Calculated properties

Calculations on ordered Hf0.5Zr0.5O2 [P-4m2] with r2SCAN yield a mean vibrational wavenumber of the Hf sublattice of 146 cm-1, a mean vibrational wavenumber of the Zr sublattice of 216 cm-1 and a mean vibrational wavenumber of the O sublattice of 453 cm-1.

With HSE06 with spin–orbit coupling, we obtain for Cd2HgTe3 [Cc] a σ/τ (undoped, 600 K) of 0.0029 ×10¹⁸ per Ω m s and a σ/τ (undoped, 900 K) of 0.052 ×10¹⁸ per Ω m s.